Calculated properties

Task: estimate the PW91 result for Ca2NbO6Ru [No. 123] (remark: doubtful: it includes the strain energy of another functional's geometry).
Answer: enthalpy of formation -2.43 eV/atom